Calculated properties

compound & space group & system & theory & remark & result & observed \\
\hline
YAlN$_{2}$ & R-3m, no. 166 & - & DFT (PBEsol) & - & density 5.294 g/cm3; average nearest-neighbor distance ⟨d$_{NN}$⟩ 2.201 Å; unit-cell parameter a 3.194 Å; length of lattice vector c 15.32 Å; average nearest-neighbor distance at the 6-coordinate Al site 2.154 Å & - \\
As3Al3N4Sb2 & P3m1 & - & rev-vdW-DF2 & - & density 5.142 g/cm3; average nearest-neighbor distance ⟨d$_{NN}$⟩ 2.124 Å; unit-cell parameter a 3.139 Å; length of lattice vector c 22.91 Å; avg. 1NN shell distance (As site) 2.707 Å & - \\
double perovskite Cs2AgInF6 & Fm-3m & - & DFT (r2SCAN) & - & density 5.387 g/cm3; average nearest-neighbor distance ⟨d$_{NN}$⟩ 2.346 Å; unit-cell parameter a 9.057 Å; average nearest-neighbor distance at the 2-coordinate F site 2.264 Å & - \\
rock-salt mercury(II) telluride & - & - & DFT (LDA) & - & density 10.29 g/cm3; average nearest-neighbor distance ⟨d$_{NN}$⟩ 2.980 Å; unit-cell parameter a 5.961 Å; average nearest-neighbor distance at the 6-coordinate Hg site 2.980 Å & HgTe (cubic, F-43m): density 8120 kg/m³ \\
ordered Sn$_{0.5}$Si$_{0.5}$O$_{2}$ & Cmmm, no. 65 & - & DFT (PBEsol) & - & density 5.860 g/cm3; average nearest-neighbor distance ⟨d$_{NN}$⟩ 1.844 Å; unit-cell parameter a 6.278 Å; unit cell dimension b 6.436 Å; length of lattice vector c 2.956 Å; average nearest-neighbor distance at the 6-coordinate Si site 1.836 Å & - \\
TaWCP & P3m1, no. 156 & - & DFT (PBE) & - & density 10.47 g/cm3; average nearest-neighbor distance ⟨d$_{NN}$⟩ 2.186 Å; unit-cell parameter a 3.463 Å; length of lattice vector c 6.229 Å; average nearest-neighbor distance at the 4-coordinate P site 2.493 Å & - \\
CuPt-ordered In$_{0.5}$Ga$_{0.5}$Sb & - & - & DFT (r2SCAN) & - & density 5.542 g/cm3; average nearest-neighbor distance ⟨d$_{NN}$⟩ 2.706 Å; unit-cell parameter a 4.488 Å; length of lattice vector c 22.05 Å; shortest Ga–X distance (X any atom) 2.656 Å & - \\
ScGaAl2O6 & Cm & - & DFT (PBEsol) & - & density 4.163 g/cm3; average nearest-neighbor distance ⟨d$_{NN}$⟩ 1.840 Å; unit-cell parameter a 12.27 Å; unit cell dimension b 3.048 Å; length of lattice vector c 5.796 Å; conventional-cell β 103.2 ° & - \\
ordered RuSn$_{0.25}$Si$_{0.75}$ & R3, no. 146 & - & DFT (r2SCAN) & - & density 8.887 g/cm3; average nearest-neighbor distance ⟨d$_{NN}$⟩ 2.437 Å; unit-cell parameter a 6.747 Å; length of lattice vector c 8.633 Å; average nearest-neighbor distance at the 13-coordinate Sn site 2.819 Å & - \\
SnZnSSe & R3m & - & DFT (PBEsol) & - & density 4.530 g/cm3; average nearest-neighbor distance ⟨d$_{NN}$⟩ 2.479 Å; unit-cell parameter a 3.948 Å; length of lattice vector c 24.05 Å; average nearest-neighbor distance at the 4-coordinate Sn site 2.863 Å & - \\
Sc3BN4 & Cmc21 & - & DFT (PBE) & - & density 3.613 g/cm3; average nearest-neighbor distance ⟨d$_{NN}$⟩ 1.866 Å; unit-cell parameter a 7.006 Å; unit cell dimension b 11.79 Å; length of lattice vector c 4.489 Å; average nearest-neighbor distance at the 4-coordinate Sc site 2.159 Å & - \\
RuRh & Pm-3m & - & DFT (PBEsol) & - & density 12.24 g/cm3; average nearest-neighbor distance ⟨d$_{NN}$⟩ 2.619 Å; unit-cell parameter a 3.024 Å; shortest Rh–X distance (X any atom) 2.619 Å & - \\
MoWS6 & P4mm & - & DFT (PBE) & - & density 2.975 g/cm3; average nearest-neighbor distance ⟨d$_{NN}$⟩ 2.222 Å; unit-cell parameter a 6.355 Å; avg. 1NN shell distance (S site) 2.286 Å & - \\
ZrPdS$_{4}$ & P2/m, no. 10 & - & rVV10 & - & density 4.309 g/cm3; average nearest-neighbor distance ⟨d$_{NN}$⟩ 2.492 Å; unit-cell parameter a 5.662 Å; unit cell dimension b 3.669 Å; length of lattice vector c 6.048 Å; conventional-cell β 91.84 ° & - \\
Mn$_{2}$CoPdNi$_{4}$ & Pmmm, no. 47 & - & DFT (PBEsol) & - & density 9.368 g/cm3; average nearest-neighbor distance ⟨d$_{NN}$⟩ 2.471 Å; unit-cell parameter a 3.555 Å; unit cell dimension b 3.597 Å; length of lattice vector c 7.070 Å; average nearest-neighbor distance at the 12-coordinate Co site 2.482 Å & - \\
AuHg & P6$_{3}$/mmc, no. 194 & - & DFT (PBE) & - & density 13.77 g/cm3; average nearest-neighbor distance ⟨d$_{NN}$⟩ 2.840 Å; unit-cell parameter a 4.491 Å; length of lattice vector c 5.492 Å; average nearest-neighbor distance at the 6-coordinate Hg site 2.934 Å & - \\
rhombohedral Ti4MoCN4 & R3m & - & DFT (PBE) & - & density 6.027 g/cm3; average nearest-neighbor distance ⟨d$_{NN}$⟩ 2.121 Å; unit-cell parameter a 3.016 Å; length of lattice vector c 37.31 Å; average nearest-neighbor distance at the 6-coordinate Mo site 2.189 Å & - \\
AuO2 & Fd-3m & - & DFT (PBE) & - & density 7.406 g/cm3 & - \\
LaZrTaO$_{6}$ & P312, no. 149 & - & DFT (PBE) & - & density 6.381 g/cm3; average nearest-neighbor distance ⟨d$_{NN}$⟩ 2.071 Å; unit-cell parameter a 5.444 Å; length of lattice vector c 5.142 Å; average nearest-neighbor distance at the 6-coordinate Zr site 2.106 Å & - \\
fcc Ir & Fm-3m & - & DFT (PBE) & - & density 22.00 g/cm3; average nearest-neighbor distance ⟨d$_{NN}$⟩ 2.738 Å; unit-cell parameter a 3.872 Å; average nearest-neighbor distance at the 12-coordinate Ir site 2.738 Å & density 22.5 g/cm³ (given as specific gravity), a = 3.84 Å \\
Fe$_{4}$Pt & I4/mmm, no. 139 & - & DFT (PBE) & - & density 10.95 g/cm3; average nearest-neighbor distance ⟨d$_{NN}$⟩ 2.509 Å; unit-cell parameter a 2.902 Å; length of lattice vector c 15.07 Å; average nearest-neighbor distance at the 12-coordinate Pt site 2.733 Å & - \\
Ba$_{2}$BiTaO$_{6}$ & P4/mmm, no. 123 & - & DFT (r2SCAN) & - & density 7.975 g/cm3; average nearest-neighbor distance ⟨d$_{NN}$⟩ 2.252 Å; unit-cell parameter a 4.285 Å; length of lattice vector c 8.626 Å; average nearest-neighbor distance at the 12-coordinate Ba site 3.040 Å & - \\
Ba2NbZrO6 & P4/mmm & - & DFT (PBEsol) & - & density 6.506 g/cm3; average nearest-neighbor distance ⟨d$_{NN}$⟩ 2.223 Å; unit-cell parameter a 4.134 Å; length of lattice vector c 8.286 Å; average nearest-neighbor distance at the 12-coordinate Ba site 2.925 Å & - \\
PbCd4S5 & C2/m & - & DFT (r2SCAN) & - & density 6.330 g/cm3; average nearest-neighbor distance ⟨d$_{NN}$⟩ 2.712 Å; unit-cell parameter a 13.02 Å; unit cell dimension b 3.930 Å; length of lattice vector c 9.641 Å; conventional-cell β 119.7 ° & - \\
Mn$_{6}$InSn & P-6m2, no. 187 & - & DFT (PBE) & not the ground state & density 8.357 g/cm3; average nearest-neighbor distance ⟨d$_{NN}$⟩ 2.530 Å; unit-cell parameter a 5.480 Å; length of lattice vector c 4.303 Å; average nearest-neighbor distance at the 12-coordinate In site 2.757 Å & - \\
rutile niobium(IV) oxide & P4$_{2}$/mnm, no. 136 & - & DFT (PBEsol) & - & density 5.941 g/cm3; average nearest-neighbor distance ⟨d$_{NN}$⟩ 2.011 Å; unit-cell parameter a 4.918 Å; length of lattice vector c 2.887 Å; shortest Nb–X distance (X any atom) 2.011 Å & density 5.9 g/cm³ (rutile type), a = 4.82, c = 2.98 Å (C4 (rutile type)) \\
KInHf2Se6 & Amm2 & at 6 GPa & DFT (PBEsol) & - & density 6.787 g/cm3; average nearest-neighbor distance ⟨d$_{NN}$⟩ 2.614 Å; minimum first-shell distance around In 2.657 Å; maximum first-shell bond length around indium 2.738 Å; volume strain ε$_{V}$ -14.04 % & - \\
NiAs-type platinum monobismuthide & P6$_{3}$/mmc, no. 194 & - & DFT (PBEsol) & - & density 14.83 g/cm3; average nearest-neighbor distance ⟨d$_{NN}$⟩ 2.806 Å; unit-cell parameter a 4.364 Å; length of lattice vector c 5.487 Å; average nearest-neighbor distance at the 6-coordinate Bi site 2.869 Å & a = 4.315, c = 5.49 Å (NiAs type, powder, 298 K, X-ray diffraction) \\
Ga$_{5}$SbP$_{6}$ & P3m1, no. 156 & - & DFT (PBEsol) & - & density 4.234 g/cm3; average nearest-neighbor distance ⟨d$_{NN}$⟩ 2.374 Å; unit-cell parameter a 3.842 Å; length of lattice vector c 20.14 Å; average nearest-neighbor distance at the 4-coordinate Sb site 2.728 Å & - \\
ordered Mg$_{0.5}$Zn$_{0.5}$In$_{2}$O$_{4}$ & F-43m, no. 216 & -1% (001) biaxial strain & DFT (PBE) & - & density 6.118 g/cm3; average nearest-neighbor distance ⟨d$_{NN}$⟩ 2.088 Å; minimum first-shell distance around Mg 2.042 Å; maximum first-shell bond length around magnesium 2.042 Å; strain perpendicular to the (001) plane 1.070 % & - \\
A15 Mo3Si & Pm-3n & - & DFT (r2SCAN) & - & density 9.001 g/cm3; average nearest-neighbor distance ⟨d$_{NN}$⟩ 2.515 Å; unit-cell parameter a 4.885 Å; average nearest-neighbor distance at the 14-coordinate Mo site 2.839 Å & density 8.97 g/cm³ (A15, X-ray), a = 4.9 Å (A15) \\
vanadium(IV) oxide & I4$_{1}$/amd, no. 141 & - & DFT (PBEsol) & - & density 4.322 g/cm3; average nearest-neighbor distance ⟨d$_{NN}$⟩ 1.903 Å; unit-cell parameter a 3.735 Å; length of lattice vector c 9.137 Å; average nearest-neighbor distance at the 6-coordinate V site 1.908 Å & VO2 (P21/c): density 4.65 g/cm³ (specific gravity) \\